Computed values

crystal & symmetry & case & theory & remark & result \\
\hline
amorphous Al$_{2}$O$_{3}$ surface bearing 7.2 OH groups per nm² & - & HfCl4 adsorbed on a full inhibitor layer of (dimethylamino)trimethylsilane (bound by SiMe3(NMe2) + H* → SiC3H9* + C2H7N; 2.7 per nm²), less one molecule per cell,, 1.11 nm² supercell, gas pressure 10 Pa & transition-state theory on ωB97M-V//r²SCAN+rVV10 & not checked against measurements; one patch of a glass that a learned potential made; the slab has a lower form; with estimated vibrations & log10 of the equilibrium fractional coverage by the intact molecule, ignoring reactions (250 °C) 0.0 \\
cubic Al & Fm-3m & (111)[11-2] shear superimposed on a constant hydrostatic tensile stress of 2 GPa, other stress components relaxed, stress and strain relative to the hydrostatic state & DFT (r2SCAN) & past the first instability in r2SCAN & distance between the Al-Al neighbours that the load stretches most (at 17.5% shear strain) 3.133 Å; distance between the Al-Al neighbours that the load stretches most (at 19.2% shear strain) 3.165 Å; distance between the Al-Al neighbours that the load stretches most (at 21% shear strain) 3.202 Å; distance between the Al-Al neighbours that the load stretches most (at 24.5% shear strain) 3.270 Å \\